DFT results

Fe2AlB4 [Immm] by r²SCAN → mean atomic volume 8.2 Å3/atom
Pt2Al2Si [P-3m1] by r²SCAN → mean atomic volume 15.7 Å3/atom
Ca2O3Zr [P6_3/mmc] by r²SCAN → mean atomic volume 12.9 Å3/atom
InSb8Si24 [P-3m1] by r²SCAN → mean atomic volume 25.6 Å3/atom